[rev-vdW-DF2] reaction Al(C2H5)2(MeCp)* → Al(C2H5)2* + (MeCp)* on Al-terminated D023-ZrAl3(110) (remark: a reactant or product has no intact minimum): Al-C distance in the transition state (breaking bond) = 2.56 Å, magnitude of the transition state's imaginary frequency (rigid slab) = 73 cm-1, net Bader charge on the adsorbate in the transition state = -0.71 e, zero-point correction to the forward barrier = 0.00 eV
[rev-vdW-DF2] the reaction Al(CH3CH(CH2)CH3)2(dmap)* → Al(CH3CH(CH2)CH3)(dmap)* + CH3CH(CH2)CH3* on Al-terminated NiAl(100), dmap: 1-dimethylamino-2-propoxide: Al-C distance in the transition state (breaking bond) = 2.42 Å, magnitude of the transition state's imaginary frequency (rigid slab) = 95 cm-1, zero-point correction to the forward barrier = 0.01 eV